Computed values

| formula | space group | system | theory | remark | result |
|---|---|---|---|---|---|
| Zn atom inserted into amorphous HfO2 | - | Fermi level at mid-gap | HSE06 on r2SCAN geometries | not checked against measurements; a learned potential made the glass | stable charge state q 2 e |
| BAs (boron arsenide) | F-43m | nitrogen on the arsenic sublattice at the As-core 30° Shockley partial dislocation, Burgers vector 1/6⟨112⟩, line along ⟨110⟩, glide plane (111), core structure: glide set, with its core atoms paired along the line, one defect per 13.5 Å of line | HSE06 on r2SCAN geometries | not checked against measurements | most stable charge state at the dislocation core with the Fermi level at mid-gap -2 e; equilibrium charge state q in the bulk for E_F = E_VBM + E_g/2 0.00 e |
| Si (silicon) | Fd-3m | Na interstitial at the 30° Shockley partial dislocation, Burgers vector 1/6⟨112⟩, line along ⟨110⟩, glide plane (111), core structure: glide set, with its core atoms paired along the line, one defect per 15.4 Å of line | HSE06 on r2SCAN geometries | not checked against measurements | most stable charge state at the dislocation core with the Fermi level at mid-gap 1 e; equilibrium charge state q in the bulk for E_F = E_VBM + E_g/2 1 e |
| an extra Mg atom in amorphous SiOₓ with x = 1.75 | - | Fermi level at mid-gap | DD-PBE0 on r2SCAN geometries | not checked against measurements; the glass is a bond-switching model; no lower charge was tried | stable charge state q 2 e |
| Co atom inserted into amorphous Zr2Al2O7 | - | Fermi level at mid-gap | PBEsol on r2SCAN geometries | not checked against measurements; a learned potential made the glass; an electronic state is unsure | stable charge state q 2 e |
| interstitial Sb atom in phosphosilicate glass with P/Si ratio 1/8 | - | Fermi level at mid-gap | HSE06 on r2SCAN geometries | not checked against measurements; the glass is a bond-switching model | stable charge state q 1 e |
| ZnS (zinc sulfide) | F-43m | phosphorus on the sulfur sublattice at the S-core 30° Shockley partial dislocation, Burgers vector 1/6⟨112⟩, line along ⟨110⟩, glide plane (111), core structure: glide set, unreconstructed, one defect per 15.2 Å of line | HSE06 on r2SCAN geometries | not checked against measurements | most stable charge state at the dislocation core with the Fermi level at mid-gap 1 e; equilibrium charge state q in the bulk for E_F = E_VBM + E_g/2 -1 e; charge transition level ε(+1/0) in the bulk, relative to the VBM 0.04 eV; charge transition level ε(0/-1) in the bulk, relative to the VBM 0.80 eV |
| Ge | Fd-3m | interstitial Cl at the Lomer edge dislocation, Burgers vector 1/2⟨110⟩, line along ⟨110⟩, glide plane (001), core structure: 5/7 ring, one defect per 16.1 Å of line | HSE06 on r2SCAN geometries | not checked against measurements; an electronic state is unsure; the crystal between the cell's cores is strongly sheared | ground-state charge of the core-segregated defect, Fermi level 12% of the gap above the valence band edge 1 e; lowest-formation-energy charge state in the bulk crystal, E_F − E_V = 12% of E_g 1 e |
| SiC (silicon carbide) | P6_3mc | Cl on the C sublattice at the Si-terminated core of the Frank partial dislocation of vacancy character, 4H polytype, Burgers vector 1/4[0001], line along ⟨11-20⟩, fault plane (0001), lowest core structure found, one defect per 12.3 Å of line | HSE06 on r2SCAN geometries | not checked against measurements; an electronic state is unsure | most stable charge state at the dislocation core with the Fermi level at mid-gap 1 e; equilibrium charge state q in the bulk for E_F = E_VBM + E_g/2 3 e; core-site defect level (+3/+1) above bulk E_v 1.03 eV; charge transition level ε(+3/+2) in the bulk, relative to the VBM 1.85 eV; charge transition level ε(+2/+1) in the bulk, relative to the VBM 2.23 eV; charge transition level ε(+1/0) in the bulk, relative to the VBM 2.52 eV |
| Ge dissolved interstitially in a-Si:H with 10% H | - | Fermi level at mid-gap | HSE06 on r2SCAN geometries | not checked against measurements; a learned potential made the glass; no lower charge was tried | stable charge state q 0.00 e |
| AlSb (aluminum antimonide) | F-43m | substitutional Zn on the Al site at the Sb-core 30° Shockley partial, Burgers vector 1/6⟨112⟩, line along ⟨110⟩, glide plane (111), core structure: glide set, with its core atoms paired along the line, one defect per 17.5 Å of line | HSE06 on r2SCAN geometries | not checked against measurements | most stable charge state at the dislocation core with the Fermi level at mid-gap -1 e; equilibrium charge state q in the bulk for E_F = E_VBM + E_g/2 -1 e |
| interstitial Mn solute atom in hydrogen-containing amorphous silicon nitride (SiN:H, 20% H) | - | Fermi level at mid-gap | DFT-r2SCAN | not checked against measurements; the glass is a bond-switching model; no lower charge was tried; the guest binds to a flaw of the glass in some cells | stable charge state q 0.00 e |